Computed values

- CBi2 (space group P2/m): r²SCAN+rVV10 volume per atom 26.5 Å^3/atom
- HfVO3 (space group R3c): r²SCAN+U highest magnetic moment on any atom 2.16 Bohr magnetons, volume magnetization μ0M 0.00 T, ferromagnetic stabilization energy relative to the lowest competing magnetic order -37 meV per magnetic atom
- BaBi2O6 (space group Pmma): r²SCANh volume per atom 15.9 Å^3/atom
- YNi₂Au₃ (space group No. 29): r²SCAN ρ_calc 13.34 g/cm^3, energy above the convex hull of competing phases 68 meV per atom, E_coh per atom 4.39 eV atom⁻¹, Fermi-level density of states 0.35 per eV per atom